Computed values

## amorphous In-Ga-Zn oxide (In:Ga:Zn = 3:2:1), O atom (bonded to 4 In; 3.90 Å from the defect) at an O vacancy (charge 0; the missing O was bonded to 4 In; nearest metals In at 1.7 Å, In at 2.1 Å, In at 2.1 Å, In at 2.3 Å and Ga at 3.3 Å)
r2SCAN results
remark: not checked against measurements; a learned potential made the glass; with the core hole its sign may differ
initial-state contribution to the O 1s binding energy shift from the average over O atoms in the defect-free film: 0.07 eV
O 1s binding energy shift in the initial-state approximation, relative to the same atom without the defect: 0.07 eV

## am-Ga₂O₃, Ga atom (bonded to 4 O; 3.52 Å from the defect) at interstitial H (charge -1; as a hydroxyl; nearest metals Ga at 2.4 Å, Ga at 2.6 Å, Ga at 2.6 Å, Ga at 2.7 Å and Ga at 2.8 Å)
r2SCAN results
remark: not checked against measurements; a learned potential made the glass; metals trap two of the electrons; includes a lasting rearrangement of the glass; without the cell's charged background, about 0.2 eV higher per unit of positive charge; with the core hole its sign may differ
initial-state contribution to the Ga 1s binding energy shift from the average over Ga atoms in the defect-free film: 0.20 eV
Ga 1s binding energy shift in the initial-state approximation, relative to the same atom without the defect: 0.29 eV